| Formula | Symmetry | Method | Distance to the next valence band of its spin [eV] |
|---|---|---|---|
| MnVO$_4$ | C2/m | r2SCAN+U | 0.00 |
| Cs$_2$Cu$_2$MnCl$_6$ | C2/m | r2SCAN+U+rVV10 | 0.02 |